{"formula": "(CH₃)₂NNH₂* → N(CH₃)₂* + NH₂* on PF₃-precovered Ru(0001) (2.9 PF₃/nm²)", "case": "1.02 nm² surface supercell", "xc": "harmonic transition-state theory on r²SCAN+rVV10//rev-vdW-DF2", "remark": "the same calculation in rev-vdW-DF2 missed its lab check on clean surfaces' barriers; any barrier to entering the layer is left out; may be too fast, as any rise to the separated fragments isn't counted", "log10 of the reactive sticking probability at 300 °C, assuming no blocking by the layer": 0.0}